Simulation summary

harmonic transition-state theory on optB88-vdW//rev-vdW-DF2 predicts that the reaction Al(CH3)2* → Al(CH3)* + CH3* on Ru(10-15) (remark: the same calculation in rev-vdW-DF2 missed its lab check on barriers) has a base-10 logarithm of the forward reaction rate constant in s⁻¹ at 200 °C of 12.6, a base-10 logarithm of the forward reaction rate constant in s⁻¹ at 300 °C of 12.7, a base-10 logarithm of the forward reaction rate constant in s⁻¹ at 400 °C of 12.7 and a log10 of the reverse rate constant in s⁻¹ at 300 °C, per site at unit coverages of 7.1.